PBEsol gives RuRh (space group P-6m2) a density of states within about 0.2 eV of the Fermi level of 1.069 states/eV per atom and a mean Fermi velocity of 4.717 10⁵ m/s.

PBEsol predicts that the (010) surface of PdNiGe2 (space group P21/m) (7.0 Å film) has a density of states within about 0.2 eV of the Fermi level of 0.476 states/eV per atom.

LDA predicts that a (001) slab of Pt (around 10 angstroms thick, outermost platinum swapped out for rhodium) has a density of states within about 0.2 eV of the Fermi level of 2.122 states/eV per atom.

PBE+D3(BJ) predicts that α-AuSe has a density of states within about 0.2 eV of the Fermi level of 0.172 states/eV per atom.

PBE gives a (0 0 1) slab of CrB (space group Cmcm) (4.4 Å slab) (remark: doubtful) a density of states within about 0.2 eV of the Fermi level of 1.243 states/eV per atom.

PBEsol gives a (1 0 0) slab of Ir3Rh (space group I4/mmm) (7.6 Å slab) a density of states within about 0.2 eV of the Fermi level of 1.570 states/eV per atom.

PBE predicts that a (1 1 0) slab of CrIrCoPb (space group F-43m) (4.5 Å slab) (remark: doubtful: the run may have ended in a false, metastable or unconverged electronic or spin state) has a density of states within about 0.2 eV of the Fermi level of 1.429 states/eV per atom, a spin polarisation near the Fermi level of 27.30 % and a largest spin moment on one atom of 1.692 μB.

PBE gives a (1 0 1) slab of LaMn2Si2 (space group I4/mmm) (3.8 Å slab) a density of states within about 0.2 eV of the Fermi level of 0.823 states/eV per atom, a spin polarisation near the Fermi level of -0.31 % and a largest spin moment on one atom of 2.861 μB.

PBE+D3(BJ) predicts that InAl2 (space group P-3m1) has a density of states within about 0.2 eV of the Fermi level of 0.438 states/eV per atom.

PBEsol gives a (0 1 0) slab of HfZr2N3 (space group Immm) (9.1 Å slab) a density of states within about 0.2 eV of the Fermi level of 0.415 states/eV per atom.

vdW-DF2 gives a (110) slab of ordered Sc0.5In0.5N (roughly 9 Å in thickness, a {100} face of the cubic parent, outermost scandium substituted with gallium) a density of states within about 0.2 eV of the Fermi level of 0.096 states/eV per atom.

PBEsol predicts that a (100) slab of MgPb (thickness ≈ 11 Å, indices referred to the ordered cell) has a density of states within about 0.2 eV of the Fermi level of 0.469 states/eV per atom.

PBEsol predicts that a (11-20) slab of AgCu2 (space group P-3m1) (5.4 Å slab) has a density of states within about 0.2 eV of the Fermi level of 0.412 states/eV per atom.

LDA (VWN) predicts that ZrTiSe4 (space group P2/m) has a density of states within about 0.2 eV of the Fermi level of 0.236 states/eV per atom.

LDA (VWN) gives rock-salt YBi (space group Fm-3m) a density of states within about 0.2 eV of the Fermi level of 0.153 states/eV per atom and a mean Fermi velocity of 6.941 10⁵ m/s.

RPBE predicts that the (110) surface of B2 NiAl (space group Pm-3m) (6.1 Å film) has a density of states within about 0.2 eV of the Fermi level of 0.481 states/eV per atom.

r2SCAN gives the (100) surface of ThCu2Si2 (space group I4/mmm) (4.1 Å film) (remark: doubtful) a density of states within about 0.2 eV of the Fermi level of 0.530 states/eV per atom.

PBEsol gives TiGeCSi (space group P3m1) a density of states within about 0.2 eV of the Fermi level of 0.139 states/eV per atom.

PBE predicts that TiRuO4 (space group Cmmm) has a density of states within about 0.2 eV of the Fermi level of 0.556 states/eV per atom, a spin polarisation near the Fermi level of -38.01 % and a largest spin moment on one atom of 0.751 μB.

PBE predicts that the (001) surface of SrPtSi (space group P213) (9.8 Å film) has a density of states within about 0.2 eV of the Fermi level of 0.537 states/eV per atom.

PBEsol gives a (001) slab of Fe2CoO3 (around 13 angstroms thick, outermost iron swapped out for nickel) a density of states within about 0.2 eV of the Fermi level of 0.881 states/eV per atom, a spin polarisation near the Fermi level of -62.90 % and a largest spin moment on one atom of 3.681 μB.

PBEsol predicts that a (1 0 0) slab of BaAl4 (space group I4/mmm) (9.0 Å slab) (remark: doubtful) has a density of states within about 0.2 eV of the Fermi level of 0.494 states/eV per atom.

PBE predicts that a (11-20) slab of Ti3NbAl2C2 (space group P3m1) (4.6 Å slab) has a density of states within about 0.2 eV of the Fermi level of 0.753 states/eV per atom.

LDA predicts that the (111) surface of Au3Zn (space group Pm-3m) (4.6 Å film) (remark: doubtful: the k-mesh, or the interpolation on it, may be too coarse) has a density of states within about 0.2 eV of the Fermi level of 0.494 states/eV per atom.

PBEsol gives a (0 0 1) slab of PdNiSi2 (space group P2_1) (4.6 Å slab) a density of states within about 0.2 eV of the Fermi level of 0.384 states/eV per atom.

LDA gives a (111) slab of AuIn2 (thickness: approx. 11 Å) a density of states within about 0.2 eV of the Fermi level of 0.422 states/eV per atom.

LDA gives TiB (space group Pnma) a density of states within about 0.2 eV of the Fermi level of 0.502 states/eV per atom.

PBE gives the (111) surface of CoPd3 (space group Pm-3m) (4.5 Å film) a density of states within about 0.2 eV of the Fermi level of 1.524 states/eV per atom, a spin polarisation near the Fermi level of -71.57 % and a largest spin moment on one atom of 2.178 μB.

LDA+SOC predicts that a 2D form of CdI2-type PtSe2 (3 layers thick) (remark: doubtful) has a density of states within about 0.2 eV of the Fermi level of 0.202 states/eV per atom.

PBE predicts that a (0 1 0) slab of ordered Ta0.5Nb0.5As0.5P0.5 (space group Imm2) (8.5 Å slab) has a density of states within about 0.2 eV of the Fermi level of 0.690 states/eV per atom.

r2SCAN predicts that a (1 1 1) slab of L12 TaCo3 (10.4 Å slab) has a density of states within about 0.2 eV of the Fermi level of 1.097 states/eV per atom.

PBEsol predicts that a (1 0 0) slab of CuZnAl4 (space group I422) (9.3 Å slab) has a density of states within about 0.2 eV of the Fermi level of 0.402 states/eV per atom.